Computed values

Compound, Space group, Case, Method, Remark, Electron effective mass [m₀]
Li2CdSiO4, Pmn21, -, LDA, -, 0.41
SrMgHfTiO6, Pmmm, -, RPBE, -, 0.45
Al2Ga2Te2SeS, P3m1, -, PBE+D3(BJ), -, 0.17
Cd5HgS3Se3, Pm, -, revPBE+D3(BJ), -, 0.08
ZnCdAl4Se8, C2, -, PBEsol+D3, -, 0.20
Ga2TeSe, P-3m1, -, LDA, doubtful: the gap is so narrow that the bands may be inverted, 0.05
bismuth telluroiodide, P3m1, "2D slab, thickness of 3 layers", PBE+D3(BJ), -, 0.43
Na3LiBrCl3, R3m, -, PBE, -, 0.47
Ga4Al2P3Sb3, Cm, -, LDA, doubtful: the gap is so narrow that the bands may be inverted, 0.11
W3MoO12, P4/mmm, -, PBEsol, doubtful: the gap is so narrow that the bands may be inverted, 0.21
Li6Sb2SeS5, P1, -, PBE, doubtful, 0.78
MgCdHgZnTe4, C2, -, PBE, -, 0.07